First-principles data

DFT-PBEsol predicts that LiCd2GaS4 (I-42m) has a static dielectric constant of 8.8.
hybrid DFT (HSE06) predicts that Cd<sub>6</sub>Te<sub>5</sub>Se (Cm) (biaxial ε<sub>∥</sub> = +2.25%, (010) plane) has a longest distance from Se to its first shell of neighbours of 2.737 Å and a strain normal to the (010) plane of -1.977 %.
r2SCAN+D4 predicts that Be<sub>2</sub>Zn<sub>3</sub>Se<sub>4</sub>Te (R3m) (under biaxial strain of -3% in the (11-20) plane, other dimensions fixed) has an energy relative to the unstrained cell of 21.15 meV/atom and a mean in-plane stress, positive in tension of -5.618 GPa.
DFT (r2SCAN) predicts that CrAu<sub>4</sub> (I4/m) (remark: not the ground state) has a density of 16.29 g/cm³, a mean distance to the nearest neighbour of 2.868 Å, a lattice constant a of 6.477 Å, a lattice constant c of 4.083 Å and a mean distance from the Cr site to its 12 nearest neighbours of 2.886 Å.
TPSS predicts that Rh<sub>2</sub>Zr<sub>3</sub>Cd (Fmmm) (lattice parameters set to Rh<sub>2</sub>CdIn<sub>3</sub> values) has a density of states within about 0.2 eV of the Fermi level of 0.894 states/eV per atom.
PBE0 predicts that BaPdTe (Cmcm) has a volume of 29.3 Å³/atom.
r2SCAN+SOC gives HfZn<sub>3</sub> (I4/mmm) a volume of 15.7 Å³/atom.
PET-MAD-S 1.6 (machine-learned potential) predicts that CaSnSe<sub>2</sub> (P4/mmm) has a lowest optical phonon at the zone centre (negative if imaginary) of -51.33 cm⁻¹.